Simulation summary

the titanium sulfide TiS (space group Cmcm, orthorhombic) was studied in DFT-PBE, where its energy of formation equals -1.43 eV per atom. In experiments on TiS (P63/mmc), the formation enthalpy is -63.4 kcal/mol (298 K).
Within PBE0@PBE, the gallium aluminum arsenide GaAlAs$_{2}$ (space group Cm, monoclinic) (+2% equibiaxial strain in (001)) is found to have a calculated band gap of 1.96 eV.